{"formula": "monoclinic (P21/c) ZrO2 with Pr on 6.25% of the cation sites and compensating vacancies on 1.56% of the O sites", "case": "stress-free, one quasi-random Zr30Pr2O63 cell", "xc": "PBEsol", "ε_r^S (static, mean)": 21.1, "lowest principal static κ at fixed strain": 17.4, "intermediate principal value of the clamped static dielectric tensor": 22.1, "highest principal static k value at fixed strain": 23.8}
{"formula": "polar orthorhombic (Pca21) Hf0.5Zr0.5O2 with Sc on 12.5% of the cation sites and compensating vacancies on 3.12% of the O sites", "case": "(111) film at -2% biaxial strain, one quasi-random Hf14Zr14Sc4O62 cell", "xc": "r²SCAN+rVV10", "remark": "not checked against measurements; the polar phase is strongly distorted", "ε_r^S (static, mean)": 31.0, "clamped out-of-plane dielectric constant of the film (static)": 32.1, "mean electronic dielectric constant": 4.82, "static dielectric constant along the long a axis at fixed strain": 21.2, "static dielectric tensor component ε_22 at constant strain": 25.9, "static dielectric tensor component ε_33 at fixed strain, with 3 along the polar axis c": 45.8}
{"formula": "Mg-doped polar orthorhombic ZrO2 (Pca2₁) with Mg on 3.12% of cation sites and charge-compensating vacancies on 1.56% of O sites", "case": "(001) epitaxial film, +1% biaxial strain, alloy modeled by one Zr31MgO63 SQS", "xc": "r2SCAN", "remark": "not checked against measurements", "ε_r^S (static, mean)": 26.8, "clamped out-of-plane dielectric constant of the film (static)": 29.1, "mean electronic dielectric constant": 4.94, "static dielectric constant along the long a axis at fixed strain": 22.0, "static dielectric tensor component ε_22 at constant strain": 29.4, "static dielectric tensor component ε_33 at fixed strain, with 3 along the polar axis c": 29.1}